First-principles data

freestanding (001)-oriented monoclinic ZrO2 (P21/c) thin film with a thickness of 6 cation layers, with 2 NH in place of 2 O per face in a 27 Å² surface unit cell / one-shot HSE06 on r2SCAN+rVV10 orbitals and geometries (remark: not checked against measurements; sensitive to the arrangement of H) / change in ionisation energy from the bare film (from the bulk band edge, mean of both faces): -1.72 eV
slab model of the orthorhombic Pca21 Hf0.5Zr0.5O2 (111) surface (free-standing, 5 cation layers), polar axis: c, ordering: alternate Hf and Zr planes, adsorbates per 45 Å²: 2 OH⁻ on positive face, 2 H⁺ on negative face / one-shot HSE06 on r2SCAN+rVV10 orbitals and geometries (remark: not checked against measurements; it may have no barrier to the lower form; sensitive to the arrangement of H; only metastable) / change in ionisation energy from the bare film (from the bulk band edge, mean of both faces): -1.69 eV
free-standing fluorite (Fm-3m) CeO2(100) slab with 6 cation layers, 1 NH3(ads) per side per cell, cell area 29 Å² / one-shot HSE06 on r2SCAN+rVV10 orbitals and geometries (remark: not checked against measurements; sensitive to the arrangement of H) / change in ionisation energy from the bare film (from the bulk band edge, mean of both faces): -1.19 eV
vacuum-separated HfO2 (101) slab containing 5 cation planes and constructed from the tetragonal structure (space group P42/nmc), Miller indices referred to a 3.6 × 3.6 × 5.2 Å cell, 6 H2O adsorbed per 45 Å² surface cell on each side / one-shot HSE06 on r2SCAN+rVV10 orbitals and geometries (remark: not checked against measurements; some molecules are loosely bound and turn easily; sensitive to the arrangement of H) / change in ionisation energy from the bare film (from the bulk band edge, mean of both faces): -2.03 eV
a free-standing (100) film of 6 cation layers cut from brookite (Pbca) TiO2, indexed on a 9.2 × 5.4 × 5.1 Å cell, with 1 H2O taken up on each face per 28 Å² cell / one-shot HSE06 on r2SCAN+rVV10 orbitals and geometries (remark: not checked against measurements; sensitive to the arrangement of H) / change in ionisation energy from the bare film (from the bulk band edge, mean of both faces): -0.58 eV
freestanding 6-cation-layer (100) slab cleaved from bulk C2/m β-Ga2O3, indexed on a 12.2 × 3.0 × 5.8 Å cell, 2×1 cell, with 2 × (O replaced by NH) on each face per 35 Å² cell / one-shot HSE06 on r2SCAN+rVV10 orbitals and geometries (remark: not checked against measurements; sensitive to the arrangement of H) / change in ionisation energy from the bare film (from the bulk band edge, mean of both faces): -1.51 eV
free-standing θ-Al2O3(001) slab (C2/m) with 6 cation layers, indexing cell 11.8 × 2.9 × 5.6 Å, surface cell 2×1, H2O coverage per face: 3 per 34 Å² / one-shot HSE06 on r2SCAN+rVV10 orbitals and geometries (remark: not checked against measurements; some molecules are loosely bound and turn easily; sensitive to the arrangement of H) / change in ionisation energy from the bare film (from the bulk band edge, mean of both faces): -1.01 eV